1. Ge3Si in C2/m, +1% uniaxial strain along [001]: Tersoff (force field) elastic strain energy 0.964 meV per atom, uniaxial stress σ (positive in tension) 1.410 GPa